With ωB97X-D3(BJ), we obtain for the gas-phase formation of TiCl₂I₂ and HI from TiClI₃ and HCl by protonolysis a Ti–I interatomic distance for the bond that reacts in the first reactant of 2.49 angstrom, a BO_Mayer(Ti–I) of the reacting bond in reactant 1 of 1.32, a Hirshfeld charge of Ti in the first reactant of 0.23 e, a separation between the H and Cl atoms of the second reactant's reacting bond of 1.28 angstrom and a Mayer bond order (MBO) of the reactive H–Cl bond in the second reactant of 0.99.
With hybrid DFT (HSE06), we obtain for a substitutional silver impurity at the silicon site in 4H-silicon carbide (4H polytype, charge -2, spin 1/2, on the hexagonal site of Si, about C1 symmetry, nucleus: Si with 4 C at 1.84 to 1.90 Å, 1.84 Å from the atom with the most spin) a N↑ − N↓ in the atom's Voronoi cell of 0.015 electrons, an integrated s spin density inside the atomic PAW sphere of -0.002 electrons, a l = 1 component of the spin population in the atom's PAW sphere of -0.003 electrons and a d-projected spin magnetization within the atom's PAW sphere of 0.011 electrons.
With PBEsol ΔSCF on r2SCAN+rVV10 geometries, we obtain for a surface Si atom (bonded to Si and 2 Ge, and to F of the adsorbate; 0.5 Å below the adsorbate-free surface's top heavy atom; one of 2 alike) beside reacted WF6 (split into F5W (on Ge and Si) and F (on Si)) on bare Si₀.₅Ge₀.₅(100) slab with surface dimers buckled in a p(2 × 2) pattern (θ = 0.82 nm⁻²) (remark: its lab check passed, but had no case like this; one random arrangement of the alloy; other products may be lower; less sure, as electrons probably drifted into a level that the hole pulls down) a Si 2p3/2 binding energy (referenced to the vacuum level of the adsorbate-free surface, calibrated to one measured line) of 105.22 eV and a silicon 2p3/2 core-electron binding energy shift (ΔCEBE) from the same level in the substrate of 0.93 eV.
With r2SCAN+rVV10, we obtain for the band of the rock of CH3 bonded to Si (mixed with the antisymmetric Si-C stretch of CH3 bonded to Si; the 2nd highest in wavenumber of 3 such; 2 modes per cell) at the reacting site before the step O-SiMe3* + AlCl3 → O-AlCl2* + SiMe3Cl (earlier: SiMe3(NMe2) binds at O-H and loses NMe2 as HNMe2) on (101)-oriented alpha-cristobalite SiO₂ with 4.9 Q3 Si-OH surface sites per nm² (slab model with a cell area of 1.6 nm²) (remark: such values missed their lab check in r2SCAN+rVV10) an intensity-weighted mean harmonic frequency of 763 cm-1 and an ω_harm (D in place of H) of 621 cm-1.
With optB86b-vdW on r2SCAN geometries, we obtain for vacancy-assisted nickel migration in cubic OsAl in Pm3̄m, cubic (substitutional on the Al site, paired with V_Al) (remark: the same calculation in r2SCAN missed its lab check; an upper bound) an activation energy of diffusion at a fixed vacancy concentration of 3.45 eV.
With hybrid DFT (HSE06), we obtain for Ir on Ga's site in Ga7AlAs8 in F-43m (an ordered alloy, on the 4a site with 4 As neighbours at a mean 2.46 Å) (remark: spin-orbit coupling matters here, and is left out; less sure for a partly filled d or f shell) a charge-state transition level (+1/0) referenced to the VBM of 0.65 eV, a charge-state transition level (+1/0) under the CBM of 0.83 eV, a charge-state transition level (0/-1) referenced to the VBM of 0.95 eV and a charge-state transition level (0/-1) under the CBM of 0.53 eV.
With harmonic transition-state theory on r2SCAN+rVV10//rev-vdW-DF2, we obtain for the reaction SiH3Cl* → SiH2Cl* + H* on Si-terminated CoSi2(111) precovered with 2.7 Me-amd per nm² (1.49 nm² cell, Me-amd: N,N'-dimethylacetamidinate) (remark: the same calculation in rev-vdW-DF2 missed its lab check on clean surfaces' barriers; the layer rearranges into a lower form than its reference; the layer has a lower arrangement that the search missed; DFT didn't follow the whole path) a log10 of the reverse rate coefficient in s⁻¹ per surface site at 300 °C, for unit coverages of the reacting species of -1.9.
Calculations on an ordinary near-interfacial Si–Si bond in a SiO₂-on-Si₀.₅Ge₀.₅(001) stack (Si₀.₅Ge₀.₅ strained to a∥ = a_Si) (1.6 Å into the Si0.5Ge0.5 from interface 1, total charge 0, reaction: Si-Si + HCl → Si-Cl + H-Si) with HISS (remark: one path at one site in one model; more than one step, with one saddle converged; not checked against measurements) yield an Ea,fwd of 1.61 eV and an Ea,rev of 1.09 eV.
With optB86b-vdW, we obtain for a bilayer of GaSe-type Ga2SSe (Se-Ga-Ga-S from the bottom) on SnS2 in AbC CaaC stacking (sites labeled bottom to top, uppercase for anions and lowercase for cations, strained to the same lattice parameter) (remark: not checked against measurements; sensitive to the choice of valence shells) an energy relative to AbC AbbA stacking of 74.92 meV per unit cell and an interlayer distance between facing atomic planes of 3.761 angstrom.
With PBEsol ΔSCF on r2SCAN geometries, we obtain for the complex formed by the oxygen vacancy and a substitutional beryllium impurity at the gallium site in β-gallium(III) oxide in C2/m, monoclinic (charge -1, on the O site with 3 Ga at 1.84 to 1.94 Å and the Ga site with 6 O at 1.94 to 2.07 Å, atom: Be with 3 O at 1.58 to 1.61 Å, part of the defect) (remark: such values missed their lab check, which had only other elements) a Be 1s core-level binding energy shift relative to substitutional Be on the Ga site in charge state -1 of 0.58 eV.
Calculations on the reaction Ti(N(CH3)2)2Cl2* → Ti(N(CH3)2)2Cl* + Cl* on Al-terminated Al3Ti(110) precovered with 2.9 CH3CH(CH2)CH3 per nm² (periodic surface cell of 1.4 square nanometres) with harmonic transition-state theory on rev-vdW-DF2 (remark: this method missed its lab check on clean surfaces' barriers; the layer rearranges into a higher form than its reference, and a lower one may exist; the barrier may be too high, as the path starts above the reactants' lowest state; the search may have missed a lower arrangement of the layer; may be too fast, as any rise to the separated fragments isn't counted) yield a log10(k1/s⁻¹), forward step, T = 200 °C of 7.2, a log10(k1/s⁻¹), forward step, T = 300 °C of 8.5 and a log10(k1/s⁻¹), forward step, T = 400 °C of 9.4.
With DFT (r2SCAN), we obtain for an In atom (bonded to 6 O; to 5 O without the defect; 2.98 Å from the defect) at interstitial H (charge -1; as a hydroxyl; nearest metals In at 2.3 Å, In at 2.6 Å, In at 2.7 Å, In at 2.9 Å and In at 3.0 Å) in amorphous In₂O₃ (remark: not checked against measurements; a learned potential made the glass; metals trap two of the electrons, and in HSE06 such forms are almost never as stable as charge +1; includes a lasting rearrangement of the glass; without the cell's charged background, about 0.2 eV higher per unit of positive charge; with the core hole its sign may differ) an initial-state In 1s binding energy relative to the average for indium in the defect-free film of -0.13 eV and an initial-state In 1s core-level binding energy shift relative to the same atom in the defect-free structure of -0.38 eV.
Calculations on HN(CH₃)₂ on a NiSi(010) surface terminated by both Ni and Si atoms (indexed with b < a < c) with optB88-vdW//rev-vdW-DF2 (remark: the same calculation in rev-vdW-DF2 missed its lab check) yield an Ead (negative = bound) of -1.45 eV and a ΔEf (vs. CH₄(g), NH₃(g), H₂(g)) of 0.43 eV.
With PBE0-D3(BJ)/SMD//B3LYP-D4 with no outer waters, we obtain for the ligand-exchange equilibrium [TeO(OH)₂(H₂O)] + C₂H₅NO₂ ⇌ [TeO(C₂H₅NO₂)(OH)₂] + H₂O in water (ligand, in any protonation state: glycinate) (remark: not checked against measurements, and ωB97M-V/SMD's mean absolute error on binding constants is 9.3 log units) a decadic logarithm of Keq at 25 °C of 2.8.
With r2SCAN+rVV10, we obtain for (001)-oriented polar orthorhombic Hf₀.₅Zr₀.₅O₂ (space group Pca2_1) between short-circuited oxygen-terminated RuO₂(100) electrodes (8 cation planes thick, ordered alloy, rutile RuO2 strained to fit the film, abrupt single-domain model, polarization counted from cubic fluorite, with 1 O removed for each outermost cation at its top interface, polarized away from the top interface, at the interface that the polarization points toward) (remark: not checked against measurements; an electrode reconstructed; the film reconstructed here) a d_int (last cation plane of the film to first plane of the electrode) of 1.44 angstrom, a rumpling of the electrode's first atomic plane of 0.54 angstrom, an areal Bader charge density of the nearer half of the electrode of -2.72 e/nm², an average Bader charge per O atom in the film's outermost O layer of -1.16 e and a maximum height of the film's O atoms above its outermost cation plane of 1.22 angstrom.
With r2SCAN+rVV10, we obtain for the band of the rock of CH3 bonded to C (mixed with the rock of CH2 bonded to two C; rock of CH2 bonded to C and Si; one mode per cell) at the reacting site after the step Si-H* + Si(nPr)Cl3 → Si-Si(nPr)Cl2* + HCl on dimerized Si(100) slab (2×1 reconstruction, one terminal H per dimer atom) (slab model with a cell area of 1.2 nm²) (remark: the product may have lower forms) a harmonic vibrational wavenumber ν̃ of 802 cm-1 and an ω_harm (D in place of H) of 617 cm-1.
Calculations on a Si atom (in a molecule with no bond to the surface; bonded to 2 H and 2 N) of intact adsorbed SiH2(NHtBu)2 on hydroxylated α-Al2O3(0001), with 15.3 bridging OH per nm² (coverage 0.73 per nm²) with HSE06 ΔSCF on r2SCAN+rVV10 geometries (remark: not checked against measurements) yield a core-level Si 2p3/2 binding-energy shift (relative to Si bonded to 2 H and 2 N in gaseous SiH2(NHtBu)2) of -0.74 eV.
With RPBE, we obtain for In_2 cluster on bare TaN(100) with a distorted cubic structure of the substrate (most favorable adsorption geometry found, cluster unreacted with the surface) (remark: the same calculation in r2SCAN+rVV10 missed its lab check; a soft, vacancy-free slab, unlike the real crystal) an island binding energy per atom with respect to well-separated adatoms (> 0 if bound) of 0.20 eV, a ΔE for detaching one adatom to infinite separation on the surface of 0.39 eV and a cohesive energy per atom of the adsorbed cluster, including its bonding to the surface, vs. free atoms (positive = bound) of 1.84 eV.
Calculations on Nb on Hf's site in HfN in Fm-3m with optB86b-vdW on r2SCAN geometries (remark: not checked against measurements) yield a Nb impurity formation energy, referenced to bulk Nb and bulk Hf of 1.24 eV.
With HSE06//r2SCAN+rVV10, we obtain for the reaction H2O(g) → O(surface) + H2(g) on H-passivated Ge(110), one H per top Ge, with 17.7 nm⁻² O added by adsorption (in-plane supercell area: 1.36 nm2) (remark: r2SCAN+rVV10 missed its lab check on metals; a rebuilt layer, which a real surface needn't reach) a ΔEr averaged over coverage from 0 to this value of 0.06 eV.
With DFT (r2SCAN), we obtain for monoclinic (P21/c) HfO2 with Sc on 12.5% of the cation sites and compensating vacancies on 3.12% of the O sites (clamped to the polar phase's (001) plane at 0% biaxial strain, in its own lowest orientation, one quasi-random Hf28Sc4O62 cell) (remark: not checked against measurements) a smallest pseudocubic lattice constant of 5.041 angstrom, a bpc (apc ≤ bpc ≤ cpc) of 5.220 angstrom and a longest pseudocubic lattice parameter of 5.286 angstrom.
Calculations on the reaction Ti(CH3COO)* + CH3COOH(g) → Ti(CH3COO)2* + H* (on O) at a top Ti atom (originally bonded to 5 O) on pristine anatase TiO₂(101) (in-plane supercell area: 1.55 nm2) with ωB97M-V//r2SCAN+rVV10 (remark: not checked against measurements; a state may be metastable) yield a ΔE_rxn for the ligand-uptake step of -1.14 eV.
Calculations on a substitutional scandium impurity at the aluminum site in zinc-blende aluminum phosphide with DFT (r2SCAN) yield a Sc–P nearest-neighbour bond length for charge 0 of 2.51 angstrom and a displacement of Sc from the lattice site in charge state 0 of 0.09 angstrom.
With ωB97X-D3(BJ), we obtain for the gas-phase silylation Cu(iPr-amd) + Si2Cl6 → Cu(SiCl3) + SiCl3N(C(CH3)(NCH(CH3)2))(CH(CH3)2) (iPr-amd: N,N'-diisopropylacetamidinate) a Cu-Si distance (new bond, first product) of 2.23 angstrom, a Mayer bond index for the Cu-Si bond formed in the first product of 1.04, a Hirshfeld partial charge on the Cu atom of the first product of 0.30 e, a r(Si–N) for the bond formed in the second product of 1.79 angstrom, a Mayer bond order (MBO) of the newly formed Si–N bond in the second product of 1.63 and a Hirshfeld (stockholder) charge on the second product's Si atom of 0.36 e.
With DFT (r2SCAN), we obtain for a Zn atom (bonded to 4 O; 3.88 Å from the defect) (the higher in coupling of 2 such) at an O vacancy (charge 0; the missing O was bonded to 4 Zn; nearest metals Zn at 1.6 Å, Zn at 1.7 Å, Zn at 1.8 Å, Zn at 2.4 Å and Zn at 3.4 Å) in amorphous In-Zn mixed oxide with a molar In-to-Zn ratio of 1:2 (remark: such values missed their lab check; a learned potential made the glass) a QCC C_Q for Zn-67 of 17.7 MHz and a η (EFG) of 0.09.
With hybrid DFT (HSE06), we obtain for a substitutional bismuth impurity at the boron site in cubic boron nitride in F4̄3m, cubic (remark: not converged with the cell's size) an emission bandwidth at 300 K for electron capture by a center of charge +2 of 0.68 eV.
Calculations on an O atom (bonded to 2 Ga and 1 Zn; 2.60 Å from the defect) at an O vacancy with one H 2.5 Å away (charge -1; as H on metal; the missing O was bonded to 2 In, 1 Ga and 1 Zn; the metals nearest to the vacant site are In at 1.8 Å, In at 1.9 Å, Ga at 2.3 Å, Zn at 2.5 Å and Zn at 3.7 Å) in amorphous phase of In-Ga-Zn-O with 1:3:2 cation stoichiometry with HSE06 on r2SCAN geometries (remark: such values missed their lab check; a learned potential made the glass; metals trap two of the electrons, and in HSE06 such forms are almost never as stable as charge +1) yield an oxygen-17 quadrupolar coupling C_Q of -4.79 MHz.
With DFT (r2SCAN), we obtain for an O vacancy with added N near the interface of amorphous Al2O3 on amorphous InGaZnO4 (0.7 Å into the amorphous InGaZnO4 from interface 2) (remark: one site in one model; shallow levels aren't counted; the passivant doesn't stay bonded at the defect; includes a wider rearrangement of the stack; a more oxidized form may be more stable; its depth differs with its charge) an equilibrium charge state for EF = E_VBM of a-InGaZnO₄ of 5 e.
With r2SCAN ΔSCF on r2SCAN+rVV10 geometries, we obtain for a Zr atom (in C6H18N3Zr; bonded to 3 N, and to N of the surface) of the adsorbed product of the step Zr(NMe2)4 → Zr(NMe2)3* + NMe2* on clean (100) surface of TiN (θ = 0.86 nm⁻²) (remark: not checked against measurements; the program warned about the relaxation's electronic state; the product may have lower forms; less sure for a transition metal in a compound) a core-level Zr 3d5/2 binding-energy shift (relative to Zr bonded to 4 N in gaseous Zr(NMe2)4, after adding the adsorbate-free surface's work function) of -2.46 eV, an initial-state part of the Zr 3d5/2 shift (relative to Zr bonded to 4 N in gaseous Zr(NMe2)4, after adding the adsorbate-free surface's work function) of 0.54 eV and a final-state (screening) part of the Zr 3d5/2 shift (relative to Zr bonded to 4 N in gaseous Zr(NMe2)4, after adding the adsorbate-free surface's work function) of -3.00 eV.
Calculations on an O atom (neighbours Zn at 1.90 Å (which has 4 O), Zn at 1.94 Å (4 O), In at 2.07 Å (5 O)) in amorphous phase of In-Ga-Zn-O with 4:1:1 cation stoichiometry (quenched sample no. 6, free of defects, convolved with a 1 eV broadening function, energies calibrated on the observed peak of ZnO) with r2SCAN with half a core hole (remark: such values missed their lab check; a learned potential made the glass) yield an O K-edge XANES onset energy at σ = 0.25 Mb of 531.11 eV, a centre of gravity of the oxygen K-edge X-ray absorption spectrum over 528–548 eV of 538.77 eV, an O K-edge XAS peak position (1st of 3 peaks) of 534.4 eV, a position of the 2nd of 3 oxygen K-edge absorption peaks of 537.4 eV and an O K-edge XANES peak position (peak 3 of 3) of 544.7 eV.
With r2SCAN+rVV10, we obtain for a surface Cu atom (bonded to H and 8 Cu, and to Si of the adsorbate; 0.1 Å above the adsorbate-free surface's top heavy atom) beside reacted SiH2I2 (split into SiH2 (on Cu) and 2 × I (on Cu)) on pristine Cu(100) (θ = 0.99 nm⁻²) (remark: other products may be lower) a Cu-H bond distance of 1.64 angstrom, a smallest bonded Cu–Cu distance of 2.47 angstrom, a d_max(Cu–Cu) of 2.65 angstrom and a d(Cu–Si_ads) of 2.32 angstrom.
Calculations on a Zn atom (bonded to 4 O; 3.91 Å from the defect) at an O vacancy holding one H (charge +1; as H on metal; the missing O was bonded to 2 Ga and 1 Zn; nearest metals Ga at 2.1 Å, Zn at 2.4 Å, Ga at 2.5 Å, Ga at 2.6 Å and Zn at 3.2 Å) in amorphous Ga-Zn mixed oxide with a molar Ga-to-Zn ratio of 2:1 with DFT (r2SCAN) (remark: such values missed their lab check; a learned potential made the glass) yield a QCC C_Q for Zn-67 of 23.5 MHz and a η (EFG) of 0.54.